DFT results

HSE06 on r2SCAN geometries run on amorphous In-Ga-O with In:Ga = 1:5, O atom (bonded to 2 Ga; 1.76 Å from the defect) at interstitial H (charge +1; as a hydroxyl; nearest metals Ga at 2.5 Å, Ga at 2.6 Å, In at 2.7 Å, Ga at 3.2 Å and Ga at 3.4 Å) (remark: such values missed their lab check; a learned potential made the glass; includes a lasting rearrangement of the glass) finished: ¹⁷O quadrupole coupling constant (C_Q) = 4.90 MHz